Simulation summary

With M06-SX, we obtain for fcc indium a density of states within about 0.2 eV of the Fermi level of 0.329 states/eV per atom and a mean Fermi velocity of 19.72 10⁵ m/s.
Calculations on HfAu4 in #87 (on the lattice of TiAu4) with r2SCAN+SOC yield a density of states within about 0.2 eV of the Fermi level of 0.235 states/eV per atom.
With r2SCAN, we obtain for Y3Ni2Ag3 in #189 (-1% biaxial strain in the (0001) plane) (remark: doubtful: the average over energy may be far from the value at the Fermi level itself, and can even change the other way) a density of states within about 0.2 eV of the Fermi level of 0.663 states/eV per atom.
Calculations on Ti4CoRh in P4/mmm with r2SCAN yield a density of states within about 0.2 eV of the Fermi level of 0.625 states/eV per atom, a shear modulus (Hill average) of 81.00 GPa, a Young's modulus (Hill average) of 209.1 GPa, an elastic constant C11 of 287.6 GPa, an elastic constant C12 of 107.9 GPa and an elastic constant C13 of 117.8 GPa.
Calculations on NiPd2CuSn2 in #71 with PBEsol yield a density of states within about 0.2 eV of the Fermi level of 0.517 states/eV per atom.
Calculations on YAuPb in #194 (on the lattice of YCuPb) with LDA yield a density of states within about 0.2 eV of the Fermi level of 0.489 states/eV per atom.
With PBEsol+SOC, we obtain for Cu3Ge (copper germanide) in #221 a density of states within about 0.2 eV of the Fermi level of 0.311 states/eV per atom.
Calculations on IrSn4 in Ccce (-1.2% biaxial strain in the (010) plane) with PBEsol (remark: doubtful) yield a density of states within about 0.2 eV of the Fermi level of 0.367 states/eV per atom.